First-principles data

crystal & symmetry & system & theory & result \\
\hline
Al3Hf2Mo & #194 & spin-orbit: if heavy & Eliashberg theory (on r²SCAN's linear response, with PBEsol's spin-orbit correction) & clean-limit coherence length (r2SCAN, with any SOC correction) 111 nm; relative spread of the superconducting gap over the Fermi surface (r2SCAN, with any SOC correction) 50 %; r2SCAN λ⟨ω²⟩ with spin-orbit correction where applied 209 meV² \\
LiPaPd6 & #225 & - & r2SCAN & net spin moment 0.00 Bohr magnetons per atom \\
Ruddlesden–Popper Ba3O7Zr2 & - & - & r2SCAN & ρ_calc 6.08 g/cm^3; energy relative to competing phases -1 meV atom⁻¹; atomization energy per atom 6.59 eV atom⁻¹ \\
F3Mn2O & #74 & - & r²SCAN+U & formation energy from the elements -2.64 eV atom⁻¹ \\